α-cristobalite SiO2(101) with 4.9 single silanols per nm², adsorbed product of the step O-Sb(NMe2)2* + H → O-Sb(NMe2)* + HNMe2 (earlier: Sb(NMe2)3 binds at O-H and loses NMe2 as HNMe2), coverage 0.61 per nm²
functional: r²SCAN on r²SCAN+rVV10 geometries
remark: the product may have lower forms
adsorbate-induced vacuum level shift relative to the adsorbate-free surface: -0.28 eV